First-principles data

- P on Si's site with added H near the interface of nitrided SiO2 on the polar faces of 4H-SiC, 3.3 Å into 4H-SiC from interface 1, Si face (0001) of 4H-SiC against nitrided SiO2: r²SCAN (remark: one site in one model; the passivant doesn't stay bonded at the defect; not checked against measurements) binding energy (positive if bound) relative to interstitial H 4.9 Å into the 4H-SiC, Fermi level at mid-gap of 4H-SiC 1.01 eV, hydrogen binding energy (> 0 if bound) relative to the interstitial 4.9 Å within 4H-SiC, E_F at the CBM of 4H-SiC 1.12 eV